DFT results

| formula | space group | functional | calculated VBM–CBM gap [eV] |
|---|---|---|---|
| alpha-LiAlO2 | - | HSE06@PBE | 8.1 |
| WCrN2 | I4mm, No. 107 | LDA | 0.0 |